Task: estimate the the study of a defect (r²SCAN, against HSE06's band edges) result for a substitutional N impurity at the O site in aragonite-type lead carbonate.
Answer: defect's formation energy in mid-gap, under the growth that favours it 2.25 eV

Q: What does the study of a defect (r²SCAN+rVV10, against HSE06's band edges) give for the H interstitial in Rh4 Sb1 Sc3 Te3 Ti1 (space group P-43m)?
A: The defect's formation energy in mid-gap, under the growth that favours it is 1.85 eV.

Task: estimate the the study of a defect (r²SCAN, against HSE06's band edges) result for Cr on Sc's site in Sc2O2S (space group P21/m).
Answer: defect's formation energy in mid-gap, under the growth that favours it 1.28 eV

Q: What does the study of a defect (r²SCAN, against HSE06's band edges) give for a substitutional Mn impurity at the Ti site in tetragonal spinel zinc orthotitanate?
A: The defect's formation energy in mid-gap, under the growth that favours it is -0.19 eV.

Task: estimate the the study of a defect (r²SCAN, against HSE06's band edges, with one trapped carrier's self-interaction removed) result for the Cl interstitial in K2NiF4-type barium orthostannate.
Answer: defect's formation energy in mid-gap, under the growth that favours it 4.32 eV

Task: estimate the the study of a defect (r²SCAN+rVV10, against HSE06's band edges, with one trapped carrier's self-interaction removed) result for a substitutional Cd impurity at the In site in Cl4 In2 S1 (space group P-1).
Answer: defect's formation energy in mid-gap, under the growth that favours it 0.63 eV

Task: estimate the the study of a defect (r²SCAN+rVV10, against HSE06's band edges) result for the H interstitial in ordered CuGa0.75Al0.25Te2 (space group P-4m2).
Answer: defect's formation energy in mid-gap, under the growth that favours it 1.86 eV

Q: What does the study of a defect (r²SCAN+rVV10, against HSE06's band edges) give for the H interstitial in B6 Li1 Si1 (space group Cmce)?
A: The defect's formation energy in mid-gap, under the growth that favours it is 1.82 eV.

Q: What does the study of a defect (r²SCAN, against HSE06's band edges, with one trapped carrier's self-interaction removed) give for the H interstitial in Cu2 Hf1 Rb2 Te4 (space group P4_2/mcm)?
A: The defect's formation energy in mid-gap, under the growth that favours it is 1.72 eV.

Task: estimate the the study of a defect (r²SCAN+rVV10, against HSE06's band edges, with one trapped carrier's self-interaction removed) result for Sb on Te's site in MgCdTe2 (space group P-4m2).
Answer: defect's formation energy in mid-gap, under the growth that favours it 0.94 eV

Q: What does the study of a defect (r²SCAN, against HSE06's band edges) give for the H interstitial in Ni1 Pd3 S4 (space group P4_2/m)?
A: The defect's formation energy in mid-gap, under the growth that favours it is 0.56 eV.

Task: estimate the the study of a defect (r²SCAN+rVV10, against HSE06's band edges) result for a substitutional P impurity at the S site in I1 Lu1 S1 (space group Pmmn).
Answer: defect's formation energy in mid-gap, under the growth that favours it 1.35 eV